Si(110) at 1 ML H coverage (one H on every top-layer Si), reaction Si-H* + SiCl4 → Si-SiCl3* + HCl, 1.25 nm² cell / r²SCAN+rVV10 / dTS(H–Cl) of the bond formed in the reaction: 1.76 Å / Si-Si separation at the saddle point (bond formed in the reaction): 2.72 Å / dTS(Si–H) of the bond cleaved in the reaction: 1.81 Å / dTS(Si–Cl) of the bond cleaved in the reaction: 2.67 Å / lower bound on the saddle-point imaginary frequency: 697 1/cm